| crystal | case | method | remark | result |
|---|---|---|---|---|
| adsorbate-free GaAs(001)-β2(2×4) | reaction H2S(g) → SH* + H* (dissociative adsorption) at the two atoms of one dimer (bare As and bare As), top-dimer site, 2.55 nm² simulation cell | RPBE//r2SCAN+rVV10 | not checked against measurements | reaction energy relative to the separated reactants 0.78 eV |
| hydrogen abstraction from CH₃CH₂OH* by iPr-amd* yielding CH₃CH₂O* and HiPr-amd* on the (0001) surface of cobalt | HiPr-amd: N,N'-diisopropylacetamidine, iPr-amd: N,N'-diisopropylacetamidinate | RPBE//rev-vdW-DF2 | not checked against measurements | reaction energy relative to isolated adsorbed species, without coadsorbate interactions -0.01 eV |
| the reaction CH3C(C)CHC(C)CH* → CH3C(C)CHC(C)C* + H* on Ru(0001) | - | optB88-vdW//rev-vdW-DF2 | not checked against measurements | reaction energy relative to isolated adsorbed species, without coadsorbate interactions 0.06 eV |
| surface decomposition of SiH₃I* to SiH₂I* + H* on the Si termination of NiSi₂(111) | - | RPBE//rev-vdW-DF2 | not checked against measurements | reaction energy relative to isolated adsorbed species, without coadsorbate interactions -0.70 eV |